crystal & space group & system & method & magnetic moment [μ_B/atom] \\
\hline
CrVO$_4$ & Cmmm, no. 65 & -3% uniaxial strain along [001], other dimensions held & PBEsol & 0.49 \\
Co$_3$Ag & P$\bar{6}$m2, no. 187 & - & PBEsol & 1.19 \\